| compound | system | method | remark | in-plane infrared intensity Ix + Iy per cell [km/mol] |
|---|---|---|---|---|
| hydroxylated (101) face of α-cristobalite SiO2 with 4.9 OH nm⁻² present as single silanols | band of the symmetric C-H stretch of CH3 bonded to Si (3 modes per cell) at the reacting site before the step O-SiMe3* + WF6 → O-WF5* + SiMe3F (earlier: SiMe3(NMe2) binds at O-H and loses NMe2 as HNMe2), lateral cell size 1.6 nm² | DFT-PBEsol | not checked against measurements; rough, from few k-points | 7.0 |